Simulation summary

1. ordered PbS₀.₄Se₀.₆ (space group R3m): HSE E_f -0.42 eV per atom
2. Ga₂PdPtTi₂ (space group P6̄m2): HSE cell volume per atom 15.1 Å^3/atom
3. Cs₄CuO₂RbTe (space group P4/mmm), [110], [001] shear strain component = +3.38%: HISS lowest Γ-point phonon frequency excluding acoustic modes (imaginary reported as negative) 31.28 1/cm
4. FLaS₂Sr (space group P4/nmm): r²SCAN (remark: without LO-TO splitting) maximum zone-center phonon frequency (no LO-TO splitting) 375 1/cm
5. O₁₂Tl₆W (space group R3̄): r2SCAN+D3(BJ)-ATM (remark: doubtful) average high-frequency dielectric constant 7.001, isotropically averaged refractive index n(λ → ∞) 2.646
6. rutile NbO₂: PBEsol+DMFT max. long-lived d moment (PM state) 0.143 Bohr magnetons, maximum instantaneous local moment of a d shell 1.442 Bohr magnetons, quasiparticle mass enhancement 1.166
7. Ag₂Sr₃Zn (space group P2/m): PET-OMAD-S (machine-learned potential) cell volume per atom 28.2 Å^3/atom
8. InSSiTe₂ (space group C2), P = 1 GPa: rVV10 (remark: without LO-TO splitting) maximum zone-center phonon frequency (no LO-TO splitting) 502 1/cm